Simulation summary

r²SCAN gives a trigonal Co2Ga2Sn(0001) slab [P-3m1] (4.9 Å film) a theoretical band gap of 0.0 eV. HSE gives orthorhombic Na2NiSe2 [Cmc21] a theoretical band gap of 1.9 eV.